Formula; Space group; Functional; Remark; Energy of mixing ΔE_mix (reference states: Ca₃SeC₃ and Ca₃SeSi₃, both in space group Cmmm) [meV per atom]
Ca₃SeSiC₂; Cmmm, No. 65; DFT (PBEsol); doubtful: the cell and its end members may not have kept one structure; 321.1